Calculated properties

ωB97M-V//PBE0-D3(BJ) gives the gas-phase reaction AuCl(N2) → AuCl + N2 (remark: this method missed its lab check) a bond dissociation enthalpy at 298 K of 95.8 kJ/mol, a Gibbs energy of reaction at 298 K and 1 bar of 54 kJ/mol, a Gibbs energy of reaction at 500 K and 1 bar of 24 kJ/mol and a Gibbs energy of reaction at 700 K and 1 bar of -5 kJ/mol.
rev-vdW-DF2 predicts that a substitutional In atom in the top layer of Pd(100) has a height of In above the clean surface's top atoms of 0.22 Å, a displacement of In from the lattice site of 0.22 Å, a distance from In to the nearest Pd of 2.79 Å, a Bader charge of In of 0.65 e and a largest displacement of a host atom of 0.03 Å.
RPBE gives Mo in No. 229 (under uniaxial tension along [211], all other stress components relaxed) a true tensile stress (at 15% tensile strain) of 23.8 GPa, a true tensile stress (at 17.5% tensile strain) of 25.2 GPa, a true tensile stress (at 19.2% tensile strain) of 25.5 GPa, a true tensile stress (at 20% tensile strain) of 25.4 GPa, a true tensile stress (at 21.2% tensile strain) of 24.8 GPa and a true tensile stress (at 22.5% tensile strain) of 22.2 GPa.
harmonic transition-state theory on rev-vdW-DF2 gives the loss of one H atom from adsorbed CH2CHC(O)CHCHC to the Rh(211) surface, leaving CH2CHC(O)CHCC* and H* (remark: this method missed its lab check on barriers) a log10 of the forward rate constant in s⁻¹ (200 °C) of 6.3, a log10 of the forward rate constant in s⁻¹ (300 °C) of 7.6, a log10 of the forward rate constant in s⁻¹ (400 °C) of 8.5 and a log10 of the backward rate constant in s⁻¹ (300 °C, per site at unit coverages) of 6.6.